At the PBE level, a sheet of Nb₂PdS₆ shows a DOS near EF (about ±0.4 eV) of 0.169 states/eV per atom.
According to AM05, AlInAsSb (R3m) has a DOS near EF (about ±0.4 eV) of 0.423 states/eV per atom.
According to PBEsol, K2WCl6 (Fm-3m) (remark: doubtful) has a DOS near EF (about ±0.4 eV) of 0.743 states/eV per atom.
At the PBEsol level, tin at the aluminum position in CuAl (R3̄m) (substitution level 1/16) shows a DOS near EF (about ±0.4 eV) of 0.319 states/eV per atom.
According to PBE, zinc at the lithium position in AgLi (R3̄m) (substitution level 1/16) has a DOS near EF (about ±0.4 eV) of 0.337 states/eV per atom.
According to PBEsol, molybdenum monophosphide (P3m1) has a DOS near EF (about ±0.4 eV) of 0.391 states/eV per atom.
According to rev-vdW-DF2, MoTaS₃Te (P3m1) has a DOS near EF (about ±0.4 eV) of 0.453 states/eV per atom.
According to PBE, lead at the aluminum position (site 2 of 3) in Al₆Ga (R3̄m) (substitution level 1/24) (remark: doubtful) has a DOS near EF (about ±0.4 eV) of 0.370 states/eV per atom.
According to r2SCAN, InTaScC (P6̄m2) has a DOS near EF (about ±0.4 eV) of 0.320 states/eV per atom.
At the PBE level, sulfur at the nitrogen position (next to 3 Mo and 3 Ti) in Mo₃TiN₄ (P3̄m1) (doped with 6.25% sulfur) shows a DOS near EF (about ±0.4 eV) of 0.397 states/eV per atom.
According to PBEsol, L12 AgAu₃ (Pm3̄m) has a DOS near EF (about ±0.4 eV) of 0.291 states/eV per atom.
At the PBE level, Sn₄Au₃InCu₄ (P4mm) shows a DOS near EF (about ±0.4 eV) of 0.338 states/eV per atom.